Simulation summary

HSE06 predicts that a Si vacancy with 2 N in place of 2 C beside it near the interface of nitrided SiO2 on the polar faces of 4H-SiC (nitrided SiO<sub>2</sub>/4H-SiC interface 1 (Si face, (0001)), 3.2 Å into the 4H-SiC) (remark: one site in one model; this method missed its lab check) has a C-13 A<sub>iso</sub> for the atom with the most unpaired spin in the -1 charge state of 104.7 MHz.
HSE06 predicts that a C dangling bond (backed by three Si) with added SH near the interface of Al2O3 on 4H-SiC(0001) (interface 2 (Al<sub>2</sub>O<sub>3</sub> on the carbon face, (000-1), of 4H-SiC), 1.1 Å into the 4H-SiC) (remark: one site in one model; the passivant doesn't stay bonded at the defect; the defect moves or rebonds away from this site; its depth differs with its charge; this method missed its lab check) has a C-13 A<sub>iso</sub> for the atom with the most unpaired spin in the -1 charge state of 141.7 MHz.
HSE06 gives interstitial carbon near the Si(001)/SiO<sub>2</sub> interface (model 2) (1.3 Å from interface 1 into the Si, q = +1: bonded to 3 Si, q = -2: bonded to 3 Si) (remark: one site in one model; the defect moves or rebonds away from this site; this method missed its lab check) a C-13 A<sub>iso</sub> for the atom with the most unpaired spin in the +1 charge state of 48.3 MHz.
HSE06 predicts that C_O + H near the interface of amorphous Al<sub>2</sub>O<sub>3</sub> on amorphous InGaZn<sub>4</sub>O<sub>7</sub> (a-InGaZn<sub>4</sub>O<sub>7</sub> side of interface 1, d = 1.9 Å) (remark: one site in one model; the passivant doesn't stay bonded at the defect; its depth differs with its charge; this method missed its lab check) has a C-13 A<sub>iso</sub> for the atom with the most unpaired spin in the +2 charge state of 82.0 MHz.